## IrInO4 (space group P2/c, #13)
r2SCAN meta-GGA results
Fermi-level density of states: 0.369 per eV per atom